Calculated properties

HISS run on monoclinic CdInGaSe2Te2 (C2), at 1 GPa finished: calculated E_g (direct) = 2.128 eV
r²SCAN+D3(BJ)-ATM run on cubic RbTaF6 (rubidium hexafluorotantalate) (Fm-3m), +1% uniaxial strain along [001] finished: calculated E_g = 7.28 eV
DFT-r2SCAN run on monoclinic AuInTe4 (C2/m) finished: formation energy = -0.16 eV per atom
DFT-r2SCAN run on orthorhombic NbWRuCu (Pmm2) finished: density of states N(E) averaged over approximately E_F ± 0.2 eV = 0.756 states/eV per atom, Fermi-surface average of v_F = 3.565 10⁵ m/s, direction-averaged ω_p = 4.761 eV, mean ρ_0 × λ over crystal directions = 9.900 10⁻¹⁶ Ω m²